Simulation summary

hafnium zirconate (I4_1/a), uniaxial strain ∥ [001]: +0.5%
functional: r2SCAN
computed band gap: 4.86 eV

BaMnZn2 intermetallic (P4/mmm), ferromagnetically ordered
functional: PBEsol
computed band gap: 0.00 eV

TaVS5 (Pm), at 2.5 GPa
functional: PBEsol
computed band gap: 0.00 eV

GeSi9 (I-4), -2.4% biaxial (001) strain at constant perpendicular cell length
functional: HSEsol
computed band gap: 0.87 eV

W2TeO9 (P-3m1)
functional: HSE06@PBE
computed band gap: 3.51 eV

SnBi (I-4m2), +3.6% biaxial strain in the (100) plane
functional: WC
computed band gap: 0.00 eV

Ga4As3Bi (Pmm2), +1.5% biaxial strain in the (001) plane
functional: LAK
computed band gap: 0.00 eV

Y2CdSe4 (yttrium cadmium selenide) (Fd-3m), lattice fixed to that of Y2ZnSe4
functional: PBE
computed band gap: 0.51 eV

In6ClBr5 (C2/m)
functional: LDA
computed band gap: 0.89 eV

CaCH2O3Cl (C2/m)
functional: LDA
computed band gap: 3.50 eV

InGa2As3 (indium gallium arsenide) (Imm2), at a pressure of 1 GPa
functional: LDA
computed band gap: 0.16 eV

NaLiGa2Te4 (sodium lithium gallium telluride) (P-42c)
functional: MS2
computed band gap: 1.16 eV

indium monoantimonide
functional: PBE0
computed band gap: 0.72 eV
measured: band gap 0.17 eV (298 K, direct)

Mo3ReS8 (P-6m2), +2% uniaxial strain along [11-20]
functional: PBE+D3(BJ)
computed band gap: 0.00 eV

alpha-cristobalite silicon(IV) oxide (P4_12_12)
functional: WC
computed band gap: 5.71 eV
measured: SiO2 (amorphous): band gap 8.8 eV (photoconductivity threshold taken as the gap)

Na2Sn2O3 (sodium tin oxide) (R-3m)
functional: GW (G0W0@PBE)
computed band gap: 2.31 eV